{"compound": "B1-phase Al0.75Sc0.25N with Si occupying 18.8% of the cation sites and 6.25% of the cation sites vacant for charge compensation", "system": "0 GPa, Al24Sc12Si9N48 quasirandom supercell, single configuration", "method": "HSE06 on r2SCAN+rVV10 geometries", "remark": "not checked against measurements", "highest filled level relative to the wurtzite phase's (aligned at the anions) [eV]": 0.46, "lowest empty level relative to the wurtzite phase's (aligned at the anions) [eV]": -0.93}
{"compound": "Mg/Hf co-doped zinc-blende Al0.67Sc0.33N (2.08% Mg and 2.08% Hf, as fractions of cation sites)", "system": "0 GPa, Al30Sc16HfMgN48 quasirandom supercell, single configuration", "method": "HSE06 on r2SCAN+rVV10 geometries", "remark": "not checked against measurements", "highest filled level relative to the wurtzite phase's (aligned at the anions) [eV]": 0.01, "lowest empty level relative to the wurtzite phase's (aligned at the anions) [eV]": -0.85}
{"compound": "rocksalt (RS) Al0.67Sc0.33N supercell with substitutional doping of 8.33 Ca per 100 cations and 8.33 O per 100 anions", "system": "0 GPa, Al28Sc16Ca4N44O4 quasirandom supercell, single configuration", "method": "HSE06 on r2SCAN+rVV10 geometries", "remark": "not checked against measurements", "highest filled level relative to the wurtzite phase's (aligned at the anions) [eV]": 0.75, "lowest empty level relative to the wurtzite phase's (aligned at the anions) [eV]": -0.90}
{"compound": "zinc blende GaN with Ca on 4.17% of the cation sites and Hf on 4.17% of the cation sites", "system": "stress-free, one quasi-random Ga44Ca2Hf2N48 cell", "method": "HSE06 on r2SCAN+rVV10 geometries", "remark": "not checked against measurements", "highest filled level relative to the wurtzite phase's (aligned at the anions) [eV]": 0.44, "lowest empty level relative to the wurtzite phase's (aligned at the anions) [eV]": -0.18}
{"compound": "Dy-substituted GaN in the layered hexagonal phase, kept flat, with Dy at 16.7% cation-site occupancy", "system": "0 GPa, Ga40Dy8N48 quasirandom supercell, single configuration", "method": "HSE06 on r2SCAN+rVV10 geometries", "remark": "not checked against measurements; 4f levels left out", "highest filled level relative to the wurtzite phase's (aligned at the anions) [eV]": 0.71, "lowest empty level relative to the wurtzite phase's (aligned at the anions) [eV]": -0.14}
{"compound": "Sc-substituted AlN in the zinc blende structure, with a Sc cation site fraction of 50%", "system": "0 GPa, Al24Sc24N48 quasirandom supercell, single configuration", "method": "HSE06 on r2SCAN+rVV10 geometries", "remark": "not checked against measurements", "highest filled level relative to the wurtzite phase's (aligned at the anions) [eV]": -0.19, "lowest empty level relative to the wurtzite phase's (aligned at the anions) [eV]": -0.80}
{"compound": "Gd-substituted AlN in the zinc blende structure, with a Gd cation site fraction of 41.7%", "system": "0 GPa, Al28Gd20N48 quasirandom supercell, single configuration", "method": "HSE06 on r2SCAN+rVV10 geometries", "remark": "not checked against measurements; 4f levels left out", "highest filled level relative to the wurtzite phase's (aligned at the anions) [eV]": 0.07, "lowest empty level relative to the wurtzite phase's (aligned at the anions) [eV]": -0.19}
{"compound": "layered hexagonal AlN co-doped with 16.7 cat% Ca and 16.7 cat% Si, held flat", "system": "0 GPa, Al32Ca8Si8N48 quasirandom supercell, single configuration", "method": "HSE06 on r2SCAN+rVV10 geometries", "remark": "not checked against measurements", "highest filled level relative to the wurtzite phase's (aligned at the anions) [eV]": 0.40, "lowest empty level relative to the wurtzite phase's (aligned at the anions) [eV]": 0.14}
{"compound": "zinc blende Al0.75Sc0.25N with Y on 16.7% of the cation sites", "system": "stress-free, one quasi-random Al28Sc12Y8N48 cell", "method": "HSE06 on r2SCAN+rVV10 geometries", "remark": "not checked against measurements", "highest filled level relative to the wurtzite phase's (aligned at the anions) [eV]": -0.10, "lowest empty level relative to the wurtzite phase's (aligned at the anions) [eV]": -0.57}
{"compound": "B-substituted Al0.67Sc0.33N in the layered hexagonal phase, kept flat, with B at 16.7% cation-site occupancy", "system": "0 GPa, Al24Sc16B8N48 quasirandom supercell, single configuration", "method": "HSE06 on r2SCAN+rVV10 geometries", "remark": "not checked against measurements", "highest filled level relative to the wurtzite phase's (aligned at the anions) [eV]": 0.75, "lowest empty level relative to the wurtzite phase's (aligned at the anions) [eV]": -0.26}
{"compound": "Cr-substituted AlN in the layered hexagonal phase, kept flat, with Cr at 16.7% cation-site occupancy", "system": "0 GPa, Al40Cr8N48 quasirandom supercell, single configuration", "method": "HSE06 on r2SCAN+rVV10 geometries", "remark": "not checked against measurements; an electronic state is unsure", "highest filled level relative to the wurtzite phase's (aligned at the anions) [eV]": -0.42, "lowest empty level relative to the wurtzite phase's (aligned at the anions) [eV]": 0.20}
{"compound": "rs-GaN with 29.2 cation% Sc", "system": "0 GPa, Ga34Sc14N48 quasirandom supercell, single configuration", "method": "HSE06 on r2SCAN+rVV10 geometries", "remark": "not checked against measurements", "highest filled level relative to the wurtzite phase's (aligned at the anions) [eV]": 0.61, "lowest empty level relative to the wurtzite phase's (aligned at the anions) [eV]": 0.04}
{"compound": "Ca/Zr co-doped rocksalt AlN with 8.33% Ca and 8.33% Zr on the cation sites", "system": "0 GPa, Al40Ca4Zr4N48 quasirandom supercell, single configuration", "method": "HSE06 on r2SCAN+rVV10 geometries", "remark": "not checked against measurements", "highest filled level relative to the wurtzite phase's (aligned at the anions) [eV]": 0.23, "lowest empty level relative to the wurtzite phase's (aligned at the anions) [eV]": -0.14}
{"compound": "Lu-substituted Ga0.75Sc0.25N in the layered hexagonal phase, kept flat, with Lu at 16.7% cation-site occupancy", "system": "0 GPa, Ga28Sc12Lu8N48 quasirandom supercell, single configuration", "method": "HSE06 on r2SCAN+rVV10 geometries", "remark": "not checked against measurements", "highest filled level relative to the wurtzite phase's (aligned at the anions) [eV]": 0.91, "lowest empty level relative to the wurtzite phase's (aligned at the anions) [eV]": -0.11}
{"compound": "Mg/Hf co-doped zinc-blende GaN (4.17% Mg and 4.17% Hf, as fractions of cation sites)", "system": "0 GPa, Ga44Mg2Hf2N48 quasirandom supercell, single configuration", "method": "HSE06 on r2SCAN+rVV10 geometries", "remark": "not checked against measurements", "highest filled level relative to the wurtzite phase's (aligned at the anions) [eV]": 0.24, "lowest empty level relative to the wurtzite phase's (aligned at the anions) [eV]": -0.20}
{"compound": "In-substituted Al0.75Sc0.25N in the zinc blende structure, with an In cation site fraction of 16.7%", "system": "0 GPa, Al28Sc12In8N48 quasirandom supercell, single configuration", "method": "HSE06 on r2SCAN+rVV10 geometries", "remark": "not checked against measurements", "highest filled level relative to the wurtzite phase's (aligned at the anions) [eV]": -0.12, "lowest empty level relative to the wurtzite phase's (aligned at the anions) [eV]": -0.22}
{"compound": "Ca/Ti co-doped rocksalt AlN with 25% Ca and 25% Ti on the cation sites", "system": "0 GPa, Al24Ca12Ti12N48 quasirandom supercell, single configuration", "method": "HSE06 on r2SCAN+rVV10 geometries", "remark": "not checked against measurements", "highest filled level relative to the wurtzite phase's (aligned at the anions) [eV]": -0.01, "lowest empty level relative to the wurtzite phase's (aligned at the anions) [eV]": -0.32}
{"compound": "B1-phase Al0.75Sc0.25N with Ge occupying 12.5% of the cation sites and 4.17% of the cation sites vacant for charge compensation", "system": "0 GPa, Al28Sc12Ge6N48 quasirandom supercell, single configuration", "method": "HSE06 on r2SCAN+rVV10 geometries", "remark": "not checked against measurements", "highest filled level relative to the wurtzite phase's (aligned at the anions) [eV]": 0.11, "lowest empty level relative to the wurtzite phase's (aligned at the anions) [eV]": -0.48}
{"compound": "rocksalt (RS) GaN supercell with substitutional doping of 8.33 Mg per 100 cations and 8.33 O per 100 anions", "system": "0 GPa, Ga44Mg4N44O4 quasirandom supercell, single configuration", "method": "HSE06 on r2SCAN+rVV10 geometries", "remark": "not checked against measurements", "highest filled level relative to the wurtzite phase's (aligned at the anions) [eV]": 0.21, "lowest empty level relative to the wurtzite phase's (aligned at the anions) [eV]": -0.82}
{"compound": "Yb-substituted GaN in the layered hexagonal phase, kept flat, with Yb at 4.17% cation-site occupancy", "system": "0 GPa, Ga46Yb2N48 quasirandom supercell, single configuration", "method": "HSE06 on r2SCAN+rVV10 geometries", "remark": "not checked against measurements; 4f levels left out", "highest filled level relative to the wurtzite phase's (aligned at the anions) [eV]": 0.59, "lowest empty level relative to the wurtzite phase's (aligned at the anions) [eV]": -0.03}
{"compound": "layered hexagonal AlN co-doped with 4.17 cat% Mg and 4.17 cat% Ti, held flat", "system": "0 GPa, Al44Mg2Ti2N48 quasirandom supercell, single configuration", "method": "HSE06 on r2SCAN+rVV10 geometries", "remark": "not checked against measurements", "highest filled level relative to the wurtzite phase's (aligned at the anions) [eV]": 1.05, "lowest empty level relative to the wurtzite phase's (aligned at the anions) [eV]": -0.25}
{"compound": "Zn/Si co-doped zinc-blende AlN (4.17% Zn and 4.17% Si, as fractions of cation sites)", "system": "0 GPa, Al44Zn2Si2N48 quasirandom supercell, single configuration", "method": "HSE06 on r2SCAN+rVV10 geometries", "remark": "not checked against measurements", "highest filled level relative to the wurtzite phase's (aligned at the anions) [eV]": 0.70, "lowest empty level relative to the wurtzite phase's (aligned at the anions) [eV]": -1.17}
{"compound": "zinc blende Al0.67Sc0.33N with compensating cation and N vacancies on 4.17% and 4.17% of their respective sites", "system": "0 GPa, Al30Sc16N46 quasirandom supercell, single configuration", "method": "HSE06 on r2SCAN+rVV10 geometries", "remark": "not checked against measurements", "highest filled level relative to the wurtzite phase's (aligned at the anions) [eV]": 0.15, "lowest empty level relative to the wurtzite phase's (aligned at the anions) [eV]": -0.27}
{"compound": "layered hexagonal GaN co-doped with 25 cat% Mg and 25 cat% Si, held flat", "system": "0 GPa, Ga24Mg12Si12N48 quasirandom supercell, single configuration", "method": "HSE06 on r2SCAN+rVV10 geometries", "remark": "not checked against measurements", "highest filled level relative to the wurtzite phase's (aligned at the anions) [eV]": 0.39, "lowest empty level relative to the wurtzite phase's (aligned at the anions) [eV]": -0.03}